First-principles data

Calculations on HfCl4 adsorbed on a full inhibitor layer of butyl(dimethylamino)dimethylsilane (bound by SiMe2(nBu)(NMe2) → SiC8H20N* + ½ H2; 1.3 per nm²) on bare copper(111) (A = 1.48 nm² per cell) with r2SCAN+rVV10 (remark: not checked against measurements; it binds more strongly between the inhibitors) yield a molecular adsorption energy (negative if bound) of -0.56 eV.
Calculations on the band of the bend of SiH bonded to two Cl and Ge (the lower in wavenumber of 2 such; one mode per cell) at the reacting site after the step SiH2Cl2(g) → SiHCl2* + H* (at the two atoms of one dimer (bare Si and bare Ge)) on bare Si(001) slab with the (2×1) reconstruction (in-plane cell area of 2.4 nm²) with r2SCAN+rVV10 (remark: not checked against measurements; this method's intensities are noisy on Si and Ge, and weak ones by twofold or more; the product may have lower forms) yield a per-cell infrared absorption intensity for light polarized normal to the surface of 93 km/mol.
With HSE06 (relaxed in HSE06) + transition-state theory with r2SCAN prefactors, we obtain for oxygen vacancy (V_O) in amorphous indium gallium zinc oxide with In:Ga:Zn = 1:1:4 (S3 (156-atom structural model)) (remark: a learned potential made the glass; not checked against measurements; the highest saddle's energy is only estimated) an E<sub>a</sub>(D) of the defect (q = +2, 100–400 °C) of 1.41 eV and a common logarithm of the pre-exponential diffusion constant D₀ in cm² s⁻¹, charge state +2, 100 to 400 °C of -1.4.
Calculations on gaseous CH2=C=O⁺ (doublet, cation of: ketene) with ωB97X-D3(BJ) yield a r(C–H) of 1.088 Å, a carbon–carbon distance of 1.384 Å and a r(C–O) of 1.121 Å.
With HSE06-D3(BJ)//r2SCAN+rVV10, we obtain for the reaction Al(CH3)* + F* + Al(CH3)3(g) → Al(CH3)2* + AlF(CH3)2(g) at a top Al atom (originally bonded to 5 F) on α-AlF<sub>3</sub> (11-20) (surface area of 1.39 nm² per cell) (remark: not checked against measurements; a state may be metastable) a ΔE<sub>uptake</sub> of the ligand of 1.27 eV.
Calculations on H2 adsorbed on a full inhibitor layer of butanoic acid (bound by nPrCOOH + NH2* → C4H7O2* + NH3; 4.3 per nm²) on amorphous Si3N4 with 4.3 NH2 and 4.3 NH per nm² (1.16 nm² cell) with transition-state theory on optB88-vdW//r2SCAN+rVV10 (remark: r2SCAN+rVV10 missed its lab check on layers' densities and losses; one patch of a glass that a learned potential made; the slab has a lower form) yield an Arrhenius activation energy of molecular desorption at 250 °C of 0.03 eV, a log10 of the rate constant for non-dissociative desorption in s⁻¹ at 150 °C of 12.4, a log10 of the rate constant for non-dissociative desorption in s⁻¹ at 250 °C of 12.4, a log10 of the rate constant for non-dissociative desorption in s⁻¹ at 350 °C of 12.5 and a log10 of the rate constant for non-dissociative desorption in s⁻¹ at 450 °C of 12.5.
With ωB97M-V//ωB97X-D3(BJ), we obtain for gaseous Mo(MeCp)2 (name: bis(methylcyclopentadienyl)molybdenum) a ground-state multiplicity of 3.
With r²SCAN, we obtain for N on O's site in amorphous In-Ga-Zn oxide (In:Ga:Zn = 4:1:1) (at an O site originally bonded to Ga at 1.98 Å, Zn at 2.05 Å, In at 2.11 Å, In at 2.21 Å) (remark: a learned potential made the glass; not checked against measurements, and a related check on crystals missed; a single hole may be bound too weakly; one site in one model; may include the glass's own relaxation) a (0/-1) thermodynamic transition level below the conduction band edge of 0.65 eV and an acceptor ionization energy (0/-1) of 0.63 eV.